With SevenNet-l3i5 (machine-learned potential), we obtain for InAlV6 (space group Pm-3, no. 200) a lowest optical phonon frequency at Γ (imaginary shown as negative) of 109.1 cm^-1.
Calculations on GaN (biaxial ε_∥ = +2%, (0001) plane) with PET-MAD-S 1.6 (machine-learned potential) yield a lowest optical phonon frequency at Γ (imaginary shown as negative) of 143.7 cm^-1.
Calculations on rock-salt PbSe (space group Fm-3m, no. 225) (biaxial ε_∥ = -0.8%, (001) plane) with PBE yield a lowest optical phonon frequency at Γ (imaginary shown as negative) of 29.43 cm^-1.
With PBE, we obtain for SnSi7 (space group P-43m) (-1% biaxial strain in the (001) plane) a lowest optical phonon frequency at Γ (imaginary shown as negative) of 92.57 cm^-1.
Calculations on AgNaBr2 (space group P3m1, no. 156) with PET-MAD-S 1.6 (machine-learned potential) yield a lowest optical phonon frequency at Γ (imaginary shown as negative) of 26.27 cm^-1.
Calculations on GaInPAs (space group P-4m2, no. 115) with GFN1-xTB (tight binding) yield a lowest optical phonon frequency at Γ (imaginary shown as negative) of 39.56 cm^-1.
With PET-OMat-S (machine-learned potential), we obtain for MnSe (space group P63/mmc, no. 194) (+1% uniaxial strain parallel to [0001]) a lowest optical phonon frequency at Γ (imaginary shown as negative) of 124.4 cm^-1.
With PBEsol, we obtain for AgNa3S2 (space group Ibam, no. 72) (biaxial ε_∥ = +0.5%, (001) plane) a lowest optical phonon frequency at Γ (imaginary shown as negative) of 22.59 cm^-1, a direction-averaged optical dielectric constant of 4.177 and a long-wavelength index of refraction (isotropic average) of 2.044.